Simulation summary

formula	space group	theory	Abbe coefficient
C14H10Br2N2	P2_1/c, no. 14	r2SCAN+rVV10 shifted to the HSE06 gap	8.4
C14H13IN2O3	P-1, no. 2	r2SCAN+rVV10 shifted to the HSE06 gap	8.0
C14H9IN2	P-1	r2SCAN+rVV10 shifted to the HSE06 gap	6.3
(HCl)(Cl2)	P-1, no. 2	r2SCAN+rVV10 shifted to the HSE06 gap	27